DFT results

At the DFT-r2SCAN level, an O atom (neighbours Ga at 1.85 Å (which has 4 O), Ga at 1.89 Å (4 O), Zn at 2.03 Å (4 O); 2.53 Å from the defect) at an O vacancy (charge +2; the missing O was bonded to 1 In, 1 Ga and 1 Zn; nearest metals Zn at 2.4 Å, In at 2.5 Å, Ga at 2.7 Å, Zn at 3.0 Å and In at 3.2 Å) in low-density amorphous InGaZnO4 (5.53 g/cm³) (remark: such values missed their lab check; a learned potential made the glass) shows a ¹⁷O NMR quadrupolar coupling parameter C_Q of 4.74 MHz and an asymmetry ηQ of the quadrupole coupling tensor of 0.18.
At the transition-state theory with Eckart tunneling on r2SCAN-D4//ωB97X-D3(BJ) level, the gas-phase reaction Ru(EtCp)(dmpd) + Si(OH)4 → Ru(OSi(OH)3)(EtCp) + Hdmpd (second reactant: a molecular model of a silanol, in a model with no Si-H; surface modeled: silica; Hdmpd: 2,4-dimethyl-1,3-pentadiene, dmpd: 2,4-dimethylpentadienyl) (remark: not checked against measurements; part of the path wasn't followed, so the barrier may be higher) shows a log10 of the high-pressure-limit rate constant (cm³ molecule⁻¹ s⁻¹) at 100 °C of -27.8, a log10 of the high-pressure-limit rate constant (cm³ molecule⁻¹ s⁻¹) at 200 °C of -23.5, a log10 of the high-pressure-limit rate constant (cm³ molecule⁻¹ s⁻¹) at 300 °C of -20.9 and a log10 of the high-pressure-limit rate constant (cm³ molecule⁻¹ s⁻¹) at 400 °C of -19.7.
According to PBE0-D3(BJ)/SMD//B3LYP-D4, the Si–O bond-breaking reaction of the OH⁻ anion with the silylated oxide or low-κ film model cluster SiF3-OSi(CH3)3 in water (with 3 extra explicit water molecules and 1 M etchant, via an associative route) (remark: this method missed its lab check; in ωB97M-V/SMD it lies below a neighboring minimum, so is no barrier from that side) has a Gibbs free energy of the fourth transition state (Si-O bond cleavage) relative to the separated reactants at 25 °C of -2.9 kJ mol⁻¹.
At the DFT-HSE06 level, an O atom (bonded to 1 H at 0.97 Å, 1 Si at 1.71 Å and 1 Hf at 2.21 Å; bonded to the added H; 0.9 Å into the amorphous SiO2 from the interface) at interstitial H (charge +1; 1.7 Å into the amorphous SiO2 from the interface) in a stack of HfO2 on SiO2 (both amorphous) (remark: one small model of the interface) shows an IAO-derived net atomic charge q(O) in the ground state of -0.79 e.
At the transition-state theory on optB88-vdW//r2SCAN+rVV10 level, the reaction RuO4 → RuO3* + O* at a full inhibitor layer of butyl(dimethylamino)dimethylsilane (bound by SiMe2(nBu)(NMe2) → SiC8H20N* + ½ H2; 1.9 per nm²) on bare Ru(0001) slab (10 Pa gas pressure, 1.57 nm² cell) (remark: not checked against measurements; an unconfirmed saddle; the inhibitors move aside, over an unknown barrier; with estimated vibrations) shows a log10 kr (reverse reaction, kr in s⁻¹) at 250 °C of 9.6 and a log10 of the reactive sticking coefficient at 250 °C of 0.0.
At the DFT-HSE06 level, oxygen vacancy in amorphous In–Ga–Zn–O (In:Ga:Zn = 5:1:6) (mean over 7 sampled sites, local environment of O: 2 In + 2 Zn) (remark: a learned potential made the glass; not checked against measurements; the RPA puts such levels lower in energy; leaves out sites that trap nothing; some of its traps are shallow in r2SCAN, and may ionise in a larger cell) shows an E_CBM - E(2+/0) of -0.21 eV, an E_CBM − ε(+2/0), with any energy-lowering hop made in each charge state of -0.29 eV and a depth of the +2/0 charge-transition level below the conduction-band minimum, same site for both charge states of 0.02 eV.
According to r2SCAN+rVV10, (OH)_Se in free-standing monolayer GaSe (remark: a lower bound, as the guest's own compounds aren't counted; not checked against measurements) has a charge-neutral formation energy, Ga-rich limit, with O2 and H2 molecules as the O and H references of -1.67 eV and a charge-neutral formation energy, Se-rich limit, with O2 and H2 molecules as the O and H references of -0.41 eV.
According to DFT-HSE06, H_i near the a-Al2O3/a-InGa3Zn2O8 interface (depth of 1.4 Å in amorphous InGa3Zn2O8 from interface 2, 1 O neighbor(s) in charge state +1, 2 Ga neighbor(s) in charge state -1) (remark: one site in one model; one charge is only metastable; the glass itself may hold the carrier; this method missed its lab check; includes rebonding) has an offset ΔQ of the potential energy minima in the configuration coordinate diagram, +1/-1 of 15.3 amu^½ Å.
At the transition-state theory on HSE06-D3(BJ)//r2SCAN+rVV10 level, MoOF4 adsorbed on a full inhibitor layer of bis(dimethylamino)dimethylsilane (bound by SiMe2(NMe2)2 + H* → SiC4H12N* + C2H7N; 1.8 per nm²) on amorphous Al2O3 film surface with an areal OH density of 7.2/nm² (cell footprint 1.11 nm²) (remark: not checked against measurements; one patch of a glass that a learned potential made; the slab has a lower form; with estimated vibrations) shows an Ea(molecular desorption, 400 °C) in the Arrhenius rate law of 1.33 eV, a common logarithm of k_des in s⁻¹ for the molecularly adsorbed species leaving intact at 250 °C of 4.8, a common logarithm of k_des in s⁻¹ for the molecularly adsorbed species leaving intact at 400 °C of 7.7 and a common logarithm of k_des in s⁻¹ for the molecularly adsorbed species leaving intact at 550 °C of 9.5.
According to rev-vdW-DF2, CH3CH2CH2CH(ads) on CoSi2(111) with Si termination has a q_ads (Bader) of -0.80 e, a change in work function due to adsorption of one adsorbate per 1.12 nm² of -0.36 eV and a wavenumber of the stiffest harmonic adsorbate mode of 3010 1/cm.
At the rev-vdW-DF2 level, CCN* → C2* + N* on the Si-terminated tetragonal MoSi2(112) surface (remark: a much lower path may exist) shows a breaking C-N bond distance at the TS of 2.11 angstrom, a modulus of the imaginary harmonic frequency of the transition structure on a rigid slab of 202 1/cm, a q_ads(TS), net Bader charge of -4.13 e and a zero-point energy correction to the forward activation energy of -0.06 eV.
At the DFT-r2SCAN level, a Ga atom (bonded to 4 O; 2.73 Å from the defect) at interstitial H (charge +1; as a hydroxyl; nearest metals In at 2.6 Å, Ga at 2.6 Å, In at 2.7 Å, Ga at 2.7 Å and Ga at 3.0 Å) in amorphous In-Ga-Zn-O (In:Ga:Zn = 2:2:1) (remark: such values missed their lab check; a learned potential made the glass) shows a nuclear quadrupole coupling constant C_Q of ⁷¹Ga of -12.6 MHz and an asymmetry ηQ of the quadrupole coupling tensor of 0.24.
At the transition-state theory on r2SCAN+rVV10 (no better than guessing on published processes) level, the initial uptake of SiH3(NSi2H6) after the inhibitor aniline (100 Pa; a layer with a one-molecule gap in each cell wherever it stays) on uncovered W(110) vs. NH2/NH-terminated amorphous Si3N4 (4.3 and 4.3 per nm² respectively) (precursor pressure at the surface 10 Pa) (remark: this method missed its lab check on sticking probabilities; first steps on ideal surfaces, not a film's selectivity; one patch of a glass that a learned potential made; the slab has a lower form; this approach missed its lab check on selectivity; uptake on Si3N4 may be too low; uptake on W(110) may be too high) shows a log10 of the relative uptake rate on W(110) versus Si3N4 at 150 °C of 9.0, a log10 of the relative uptake rate on W(110) versus Si3N4 at 250 °C of 8.3 and a log10 of the relative uptake rate on W(110) versus Si3N4 at 350 °C of 7.8.
At the RPBE ΔSCF on r2SCAN+rVV10 geometries level, a surface Ru atom (bonded to 6 Al and 4 Ru, and to N of the adsorbate; 0.1 Å above the adsorbate-free surface's top heavy atom) beside reacted Sn(NMe2)4 (split into C6H18N3Sn (on Al and Ru) and C2H6N (on Al and Ru)) on clean RuAl(110) surface (θ = 1.00 nm⁻²) (remark: its lab check passed, but had no case like this; its calibration, in a metal, may not carry over; other products may be lower) shows a BE(Ru 3d5/2) relative to the Fermi edge with single-line experimental calibration of 278.75 eV.
At the r2SCAN+rVV10 level, anatase-phase TiO2 ((001) film coherently strained by 0% in plane, I41/amd, crystal frame of undistorted anatase with a ≤ b) (remark: not checked against measurements) shows a unit-cell edge length a of 3.775 angstrom, a unit cell parameter b of 3.775 angstrom, a lattice constant c of 9.528 angstrom and a V/f.u. of 33.94 Å³.
At the rev-vdW-DF2 level, an ordered monolayer of the phosphonic acid C7H9O3P (R-PO(OH)2 → RPO3H* + H*, R = benzyl, H* on a surface anion) on bare wurtzite ZnO(10-10) (2.98 molecules per nm², 1 per cell) (remark: this kind of calculation missed its lab check; such tilts were far too large) shows an inclination of the molecular tails to the surface normal of 67 degrees.
At the ωB97M-V//ωB97X-D3(BJ) level, the gas-phase dissociation Ru(EtCp)Me⁺ → Ru(EtCp)⁺ + CH3 (remark: not checked against measurements) shows a fragmentation energy at 0 K of 1.74 eV.
According to DFT-PBEsol, the band of the Si-C stretch of CH3 bonded to Si (mixed with the rock of CH3 bonded to Si; bend of NH bonded to two Si; one mode per cell) at the reacting site after the step N-H* + SiMe3Cl → N-SiMe3* + HCl on β-Si3N4(0001) with 6.0 NH2 and 6.0 NH per nm² (1.5 nm² cell) (remark: the product may have lower forms) has a d_avg of the bonds involved in the stretching mode of 1.878 angstrom.
According to PBEsol on rescaled r2SCAN geometries, Cl bound to the Pt vacancy in PtAl2 (platinum dialuminide) [Fm-3m] (Cl coordinated by 8 Al, vacancy formation energy included, Cl from HCl releasing H2, removed Pt referenced to elemental Pt) (remark: not checked against measurements) has a solution energy without ZPE correction of 2.84 eV and a solution energy including r2SCAN zero-point energy of 2.81 eV.
At the harmonic transition-state theory on rev-vdW-DF2 level, H transfer from CH3OH* to iPr-amd* to form HiPr-amd* and CH3O* on Co(0001) (HiPr-amd: N,N'-diisopropylacetamidine, iPr-amd: N,N'-diisopropylacetamidinate) (remark: this method missed its lab check on barriers) shows a log10 of the forward reaction rate per site in s⁻¹ at unit coverages and 200 °C of 9.0, a log10 of the forward reaction rate per site in s⁻¹ at unit coverages and 300 °C of 9.5, a log10 of the forward reaction rate per site in s⁻¹ at unit coverages and 400 °C of 9.8 and a base-10 logarithm of the per-site reverse rate constant in s⁻¹ at 300 °C and unit coverages of 7.6.
At the ωB97M-V/SMD//B3LYP-D4 with 12 explicit outer waters level, the acid–base equilibrium [Co(NH3)3(H2O)3]³⁺ ⇌ H⁺ + [Co(NH3)3(OH)(H2O)2]²⁺ in aqueous medium (remark: this method missed its lab check; the method's mean absolute error on like measurements is 1.6 log units; a species may have a lower form) shows an acid ionization constant (pK_a) at 25 °C of 4.0 and a ΔrG⦵(25 °C) of 22.8 kJ mol⁻¹.
According to RPBE//rev-vdW-DF2, H adatom on Mo(110) precovered with 23.2 B atoms per nm² (1.12 nm² of surface per periodic cell) (remark: the same calculation in rev-vdW-DF2 missed its lab check on clean surfaces) has a ΔEf (vs. H2(g)) of -0.57 eV and a ΔE_ads relative to the clean surface (positive = weaker adsorption) of 0.01 eV.
At the r2SCAN+rVV10 level, polar orthorhombic (Pca21) HfO2 ((001) film, -2% epitaxial strain) shows a Z*(Hf), mean of 5.21 e and a Z*(O), mean of -2.61 e.
According to transition-state theory on r2SCAN+rVV10, the reaction Ru(tmm)(CO)3 → Ru(tmm)(CO)2* + CO (Ru(tmm)(CO)3 = tricarbonyl(trimethylenemethane)ruthenium) on (111) face of TiN with a complete fluorine adlayer in the bulk-continuation nitrogen sites (10 Pa gas pressure, 0.93 nm² cell) (remark: this method missed its lab check on sticking probabilities; a higher saddle may lie on the way) has a common logarithm of the net per-site reaction rate in s⁻¹ at 150 °C, competition from other reactions ignored of -17.4, a common logarithm of the net per-site reaction rate in s⁻¹ at 250 °C, competition from other reactions ignored of -13.9, a common logarithm of the net per-site reaction rate in s⁻¹ at 350 °C, competition from other reactions ignored of -11.5 and a common logarithm of the net per-site reaction rate in s⁻¹ at 450 °C, competition from other reactions ignored of -9.7.